At the GGA-PBEsol level, KFe2Sb2 in I4/mmm shows an atomic volume of 22.3 Å³ per atom. At the r²SCAN level, Mg4TeSe3 in R3m, no. 160 (under biaxial strain of -2% in the (0001) plane) shows a calculated lowest direct band-gap energy E_dir of 2.011 eV. At the r²SCAN level, In3AsSb2 in I-4m2, no. 119 (remark: without LO-TO splitting) shows a highest-frequency Γ mode without LO–TO splitting of 198 cm^-1. According to GLLB-SC, AlGaHfMoO8 in Cm, no. 8 (under biaxial strain of -1.2% in the (010) plane) (remark: doubtful) has a hole eff. mass (directional harmonic avg.) of 6.511 m₀. According to PET-OMat-S (machine-learned potential), ZrWTe8 in P422 (remark: without LO-TO splitting) has a highest-frequency Γ mode without LO–TO splitting of 200 cm^-1. According to PBE+rVV10L, LuNbSe4 in P-6m2, no. 187 has a N(E) within ~0.2 eV of E_F of 1.063 states/eV per atom. When RuAl (Pm-3m) is measured, the formation enthalpy is -120 kJ/mol. At the GGA-PBE level, B2 ruthenium aluminide shows an E_f of -0.64 eV/atom. At the GGA-PBEsol level, hcp nickel in P63/mmc, no. 194 (under biaxial strain of -0.8% in the (11-20) plane) shows a lowest optical-branch frequency at the BZ center (negative for an imaginary mode) of 143.8 cm^-1. When unstrained BN (hexagonal, P63/mmc) is measured, the band gap is 6.4 eV (approximate). According to r²SCAN, h-boron nitride (under biaxial strain of -1.2% in the (0001) plane) has a calculated band-gap energy of 4.26 eV. According to r²SCAN, In2NSb in Pmn21 (remark: doubtful) has a N(E) within ~0.2 eV of E_F of 0.242 states/eV per atom. At the GGA-PBE level, SbSe3 in P4/mmm, no. 123 (applied [001]–[100] shear of +1.8%) shows a N(E) within ~0.2 eV of E_F of 0.561 states/eV per atom. At the revPBE level, Zr2PtNi in P4/mmm, no. 123 (remark: doubtful: it includes the strain energy of another functional's geometry) shows an E_f of -0.62 eV/atom. According to GGA-PBEsol, CuCr2S2Te2 in Cm, no. 8 has a shortest Cu nearest-neighbour distance of 2.173 Å and a distance from Cu to its farthest first-shell neighbor of 2.549 Å. According to LDA, Zn2PF in P-6m2, no. 187 (remark: without LO-TO splitting) has a highest-frequency Γ mode without LO–TO splitting of 402 cm^-1. At the GGA-PBE level, rutile NiF2 in P42/mnm (-1.6% biaxial strain in the (001) plane) shows a net magnetization of 0.00 μB/atom. According to GGA-PBE, La4Y2O9 in R3, no. 146 (under biaxial strain of +0.5% in the (0001) plane) (remark: doubtful) has a hole eff. mass (directional harmonic avg.) of 2.618 m₀. At the GGA-PBE level, TiSnS2Se2 in P3m1 (on the lattice of HfSnS2Se2) shows a calculated band-gap energy of 0.32 eV. At the GGA-PBE level, Mo2Rh in Fm-3m, no. 225 shows a N(E) within ~0.2 eV of E_F of 1.188 states/eV per atom and an average electron speed at the Fermi level of 3.556 10⁵ m/s. According to SCAN, a 2D sheet of platinum ditelluride has an electron affinity of 3.98 eV. Experiment gives CaF2 (Fm-3m) a = 5.45 Å and a density of 3.18 g/cm³ (cubic, 293 K). At the GGA-PBEsol level, CaF2 in Fm-3m shows a unit cell dimension a of 5.415 Å, a mass density of 3.266 g cm⁻³ and a mean distance to the closest neighbouring atom of 2.345 Å. At the r²SCAN level, SrHf5 in P2/m, no. 10 (+1.5% [010] uniaxial strain) shows a distance from Sr to its farthest first-shell neighbor of 3.624 Å and an average lateral strain of -0.344 %. At the r²SCAN level, MoRuN2 in P63/mmc, no. 194 shows a unit cell dimension a of 2.878 Å, a lattice parameter c of 11.10 Å, a mass density of 9.392 g cm⁻³ and a mean distance to the closest neighbouring atom of 2.144 Å. According to GGA-PBE, Hf5SiN8 in I-4 (at 2 GPa) has a relative volume variation of -1.625 %. According to rev-vdW-DF2, Ge2SbAlTe5 in P3m1 (P3m1 order with 10% unlike pairs) has an atomic volume of 28.4 Å³ per atom. According to GGA-PBE, GeSiN2O in Cc, no. 9 (remark: doubtful: it includes the strain energy of another functional's geometry) has a ΔE vs. Cm order of 7.190 meV/atom. According to GGA-PBE, Be4MoCr in P-3m1, no. 164 has a unit cell dimension a of 4.350 Å and a lattice parameter c of 7.120 Å. According to GGA-PBE, rubidium hexafluoroplatinate(IV) in P-3m1, no. 164 (applied [11-20]–[1-100] shear of +0.75%) has an E(ε) − E(0) of 0.040 meV/atom and a shear stress of 0.096 GPa. At the GLLB-SC level, MgZnO2 in P-4m2, no. 115 (under biaxial strain of +2.4% in the (001) plane) shows a hole eff. mass (directional harmonic avg.) of 1.074 m₀. At the LDA level, Ga2PF in R3m, no. 160 shows a calculated band-gap energy of 0.80 eV. According to PBE+D3(BJ), W3PtS2Se6 in P3m1, no. 156 (applied [1-100]–[0001] shear of +4.5%) has a mean distance to the closest neighbouring atom of 2.499 Å, a shortest Pt nearest-neighbour distance of 2.545 Å and a distance from Pt to its farthest first-shell neighbor of 2.562 Å. At the LDA level, CsNa2CuS2 in P4mm, no. 99 shows a hole eff. mass (directional harmonic avg.) of 0.966 m₀. At the r²SCAN+D3(BJ) level, BiGaSe2Te in R3m, no. 160 shows a m_e* of 0.24 m₀.